With r2SCAN+U, we obtain for NiCoF$_{4}$ [No. 65] a square root of the per-axis mean-square displacement (MSD) of Ni at 298 K of 0.077 Å, a square root of the per-axis mean-square displacement (MSD) of Co at 298 K of 0.079 Å and a square root of the per-axis mean-square displacement (MSD) of F at 298 K of 0.104 Å. Calculations on ZnIn$_{2}$CrO$_{6}$ [No. 1] with r2SCAN+U yield a square root of the per-axis mean-square displacement (MSD) of Zn at 298 K of 0.083 Å, a square root of the per-axis mean-square displacement (MSD) of In at 298 K of 0.068 Å, a square root of the per-axis mean-square displacement (MSD) of Cr at 298 K of 0.063 Å and a square root of the per-axis mean-square displacement (MSD) of O at 298 K of 0.077 Å. With r²SCAN, we obtain for Ca$_{4}$YO(BO$_{3}$)$_{3}$ (yttrium calcium oxyborate) [No. 8] a square root of the per-axis mean-square displacement (MSD) of Ca at 298 K of 0.092 Å, a square root of the per-axis mean-square displacement (MSD) of Y at 298 K of 0.078 Å, a square root of the per-axis mean-square displacement (MSD) of B at 298 K of 0.080 Å and a square root of the per-axis mean-square displacement (MSD) of O at 298 K of 0.104 Å. Calculations on NiGa$_{2}$S$_{4}$ (nickel gallium sulfide) [No. 164] with r2SCAN+rVV10 yield a square root of the per-axis mean-square displacement (MSD) of Ni at 298 K of 0.094 Å, a square root of the per-axis mean-square displacement (MSD) of Ga at 298 K of 0.096 Å and a square root of the per-axis mean-square displacement (MSD) of S at 298 K of 0.093 Å. With r²SCAN, we obtain for ordered Na$_{0.5}$Li$_{1.5}$Si$_{3}$ [No. 62] a square root of the per-axis mean-square displacement (MSD) of Na at 298 K of 0.142 Å, a square root of the per-axis mean-square displacement (MSD) of Li at 298 K of 0.144 Å and a square root of the per-axis mean-square displacement (MSD) of Si at 298 K of 0.088 Å. With r²SCAN, we obtain for Li5Sn2 [R-3m] a square root of the per-axis mean-square displacement (MSD) of Li at 298 K of 0.154 Å and a square root of the per-axis mean-square displacement (MSD) of Sn at 298 K of 0.114 Å. With r²SCAN, we obtain for Ag$_{2}$Sc$_{2}$HfS$_{6}$ [No. 162] a square root of the per-axis mean-square displacement (MSD) of Ag at 298 K of 0.193 Å, a square root of the per-axis mean-square displacement (MSD) of Sc at 298 K of 0.092 Å, a square root of the per-axis mean-square displacement (MSD) of Hf at 298 K of 0.094 Å and a square root of the per-axis mean-square displacement (MSD) of S at 298 K of 0.093 Å. With r²SCAN, we obtain for Zr5CuBi3 [P63/mcm] a square root of the per-axis mean-square displacement (MSD) of Zr at 298 K of 0.076 Å, a square root of the per-axis mean-square displacement (MSD) of Cu at 298 K of 0.093 Å and a square root of the per-axis mean-square displacement (MSD) of Bi at 298 K of 0.074 Å. Calculations on GeV4S8 [F-43m] with r²SCAN yield a square root of the per-axis mean-square displacement (MSD) of Ge at 298 K of 0.074 Å, a square root of the per-axis mean-square displacement (MSD) of V at 298 K of 0.080 Å and a square root of the per-axis mean-square displacement (MSD) of S at 298 K of 0.081 Å. With r²SCAN, we obtain for PdP$_{2}$ (palladium diphosphide) [No. 205] a square root of the per-axis mean-square displacement (MSD) of Pd at 298 K of 0.055 Å and a square root of the per-axis mean-square displacement (MSD) of P at 298 K of 0.062 Å. With r²SCAN, we obtain for MgInF$_{5}$ [No. 15] a square root of the per-axis mean-square displacement (MSD) of Mg at 298 K of 0.079 Å, a square root of the per-axis mean-square displacement (MSD) of In at 298 K of 0.075 Å and a square root of the per-axis mean-square displacement (MSD) of F at 298 K of 0.121 Å. With r2SCAN+U, we obtain for YWO$_{4}$ [No. 5] a square root of the per-axis mean-square displacement (MSD) of Y at 298 K of 0.065 Å, a square root of the per-axis mean-square displacement (MSD) of W at 298 K of 0.058 Å and a square root of the per-axis mean-square displacement (MSD) of O at 298 K of 0.077 Å. Calculations on YRh$_{2}$PtB [No. 123] with r²SCAN yield a square root of the per-axis mean-square displacement (MSD) of Y at 298 K of 0.073 Å, a square root of the per-axis mean-square displacement (MSD) of Rh at 298 K of 0.072 Å, a square root of the per-axis mean-square displacement (MSD) of Pt at 298 K of 0.076 Å and a square root of the per-axis mean-square displacement (MSD) of B at 298 K of 0.078 Å. With r²SCAN, we obtain for La$_{2}$O$_{2}$(O$_{2}$) [No. 12] a square root of the per-axis mean-square displacement (MSD) of La at 298 K of 0.068 Å and a square root of the per-axis mean-square displacement (MSD) of O at 298 K of 0.088 Å. Calculations on CaAl2Si2-type BaCd$_{2}$As$_{2}$ with r2SCAN+rVV10 yield a square root of the per-axis mean-square displacement (MSD) of Ba at 298 K of 0.098 Å, a square root of the per-axis mean-square displacement (MSD) of Cd at 298 K of 0.110 Å and a square root of the per-axis mean-square displacement (MSD) of As at 298 K of 0.095 Å. With r2SCAN+U, we obtain for RbRa$_{2}$Ni$_{2}$F$_{9}$ [No. 160] a square root of the per-axis mean-square displacement (MSD) of Rb at 298 K of 0.114 Å, a square root of the per-axis mean-square displacement (MSD) of Ra at 298 K of 0.090 Å, a square root of the per-axis mean-square displacement (MSD) of Ni at 298 K of 0.081 Å and a square root of the per-axis mean-square displacement (MSD) of F at 298 K of 0.114 Å. Calculations on CrSe2 [P-3m1] with r2SCAN+rVV10 yield a square root of the per-axis mean-square displacement (MSD) of Cr at 298 K of 0.114 Å and a square root of the per-axis mean-square displacement (MSD) of Se at 298 K of 0.105 Å. Calculations on AgBiP$_{2}$S$_{6}$ [No. 2] with r2SCAN+rVV10 yield a square root of the per-axis mean-square displacement (MSD) of Ag at 298 K of 0.183 Å, a square root of the per-axis mean-square displacement (MSD) of Bi at 298 K of 0.126 Å, a square root of the per-axis mean-square displacement (MSD) of P at 298 K of 0.099 Å and a square root of the per-axis mean-square displacement (MSD) of S at 298 K of 0.116 Å. Calculations on rock-salt SrS [Fm-3m] with r2SCAN+rVV10 yield a square root of the per-axis mean-square displacement (MSD) of Sr at 298 K of 0.090 Å and a square root of the per-axis mean-square displacement (MSD) of S at 298 K of 0.092 Å. With r2SCAN+U, we obtain for Mn$_{3}$(PO$_{4}$)$_{2}$ (manganese(II) phosphate) [No. 14] a square root of the per-axis mean-square displacement (MSD) of Mn at 298 K of 0.096 Å, a square root of the per-axis mean-square displacement (MSD) of P at 298 K of 0.074 Å and a square root of the per-axis mean-square displacement (MSD) of O at 298 K of 0.099 Å. With r²SCAN, we obtain for CaHfN$_{2}$ [No. 166] a square root of the per-axis mean-square displacement (MSD) of Ca at 298 K of 0.064 Å, a square root of the per-axis mean-square displacement (MSD) of Hf at 298 K of 0.056 Å and a square root of the per-axis mean-square displacement (MSD) of N at 298 K of 0.064 Å. With r²SCAN, we obtain for filled skutterudite CeFe4P12 [Im-3] a square root of the per-axis mean-square displacement (MSD) of Ce at 298 K of 0.073 Å, a square root of the per-axis mean-square displacement (MSD) of Fe at 298 K of 0.048 Å and a square root of the per-axis mean-square displacement (MSD) of P at 298 K of 0.058 Å. With r²SCAN, we obtain for La$_{2}$(SeO$_{3}$)$_{3}$ (lanthanum selenite) [No. 62] a square root of the per-axis mean-square displacement (MSD) of La at 298 K of 0.087 Å, a square root of the per-axis mean-square displacement (MSD) of Se at 298 K of 0.091 Å and a square root of the per-axis mean-square displacement (MSD) of O at 298 K of 0.117 Å. With r2SCAN+U, we obtain for SrZnNi(PO$_{4}$)$_{2}$ [No. 2] a square root of the per-axis mean-square displacement (MSD) of Sr at 298 K of 0.090 Å, a square root of the per-axis mean-square displacement (MSD) of Zn at 298 K of 0.092 Å, a square root of the per-axis mean-square displacement (MSD) of Ni at 298 K of 0.074 Å, a square root of the per-axis mean-square displacement (MSD) of P at 298 K of 0.070 Å and a square root of the per-axis mean-square displacement (MSD) of O at 298 K of 0.092 Å. With r²SCAN, we obtain for Sr$_{3}$Mg$_{2}$Cu$_{2}$P$_{4}$ [No. 164] a square root of the per-axis mean-square displacement (MSD) of Sr at 298 K of 0.088 Å, a square root of the per-axis mean-square displacement (MSD) of Mg at 298 K of 0.089 Å, a square root of the per-axis mean-square displacement (MSD) of Cu at 298 K of 0.096 Å and a square root of the per-axis mean-square displacement (MSD) of P at 298 K of 0.083 Å. Calculations on zinc-blende beryllium polonide [No. 216] with r²SCAN yield a square root of the per-axis mean-square displacement (MSD) of Be at 298 K of 0.108 Å and a square root of the per-axis mean-square displacement (MSD) of Po at 298 K of 0.089 Å. Calculations on Ba$_{2}$CaFeO$_{6}$ [No. 225] with r2SCAN+U yield a square root of the per-axis mean-square displacement (MSD) of Ba at 298 K of 0.087 Å, a square root of the per-axis mean-square displacement (MSD) of Ca at 298 K of 0.069 Å, a square root of the per-axis mean-square displacement (MSD) of Fe at 298 K of 0.062 Å and a square root of the per-axis mean-square displacement (MSD) of O at 298 K of 0.093 Å. With r2SCAN+rVV10, we obtain for Bi$_{4}$MgTe$_{7}$ [No. 164] a square root of the per-axis mean-square displacement (MSD) of Bi at 298 K of 0.118 Å, a square root of the per-axis mean-square displacement (MSD) of Mg at 298 K of 0.126 Å and a square root of the per-axis mean-square displacement (MSD) of Te at 298 K of 0.108 Å.